formula, case, functional, remark, "E_b (>0 bound) vs. interstitial F at 4.7 Å in a-Si3N4, E_F = E_VBM(GaN) [eV]", "fluorine binding energy relative to the interstitial 4.7 Å inside amorphous Si3N4, with the Fermi level at the middle of the GaN band gap (positive if bound) [eV]", "E_b,F (positive if bound) w.r.t. interstitial F 4.7 Å into amorphous Si3N4 at E_F = E_C(GaN) [eV]"
N dangling bond (backed by two Si) with added F near the interface of Si3N4 on the polar faces of GaN, depth 2.5 Å in a-Si3N4 from interface 2 with the N face (000-1) of GaN, HSE, "one site in one model; the site was built around H, so may be tight; a lower structure may be missing; the passivant doesn't stay bonded at the defect; the defect moves or rebonds away from this site; not checked against measurements", 5.40, 3.02, -0.29